Simulation summary

When an In-on-Ga substitution in Al2GaP2Sb (space group No. 119) (1 in 5) is calculated with LDA (remark: doubtful: it includes the strain energy of another functional's geometry), the energy of substitution is 0.2 eV. When the (100) facet of BiIn2Ti5 (space group No. 139) (10.4 Å film) is calculated with r²SCAN+rVV10, the calculated energy band gap is 0.0 eV. When a Si-on-C substitution (next to 1 Al and 3 W) in AlC2W (space group No. 156) (1 in 18) is calculated with r²SCAN, the energy of substitution is 1.4 eV. When a 2D slab of CoI3 (space group No. 148) (1 layer) is calculated with LDA, the ionization potential is 5.6 eV. We ran HSE on the (11-20) facet of Cu2NiSr (space group No. 166) (6.2 Å film) and found that its vacuum work function is 3.3 eV. We ran r²SCAN on a neutral missing F atom (site 2 of 3) in F6GaPd (space group No. 2) (32-atom cell) and found that its average outward displacement of the defect's nearest neighbors is 0.045 Å and its maximum atomic displacement in the host lattice is 0.393 Å. When Ta2Co6B (space group Fm-3m) is calculated with GGA-PBEsol, the a is 7.329 Å, the D_calc is 12.25 g/cm3, the average distance from each atom to its closest neighbor is 2.060 Å and the shortest interatomic distance d_min is 1.908 Å. We ran r²SCAN on the (100) facet of O5RuW (space group No. 51) (3.8 Å film) (remark: doubtful) and found that its DOS within ~0.2 eV of EF is 0.473 states/eV per atom.